DFT results

compound & symmetry & method & result \\
\hline
MgZrSb & I4/mmm & DFT-r2SCAN & shortest Mg–Sb bond length 2.89 Å; shortest Zr–Sb bond length 3.05 Å \\
Na2ZnH4 & Pnma & DFT-r2SCAN & electron density-of-states effective mass 0.73 m_0; effective DOS Nc (T = 300 K) 1.6e+19 cm^-3; spacing of the two lowest CBs 0.39 eV; mh* 2.2 m_0; hole DOS effective mass 3.4 m_0; hole effective density of states (Nv) at room temperature 1.6e+20 cm^-3 \\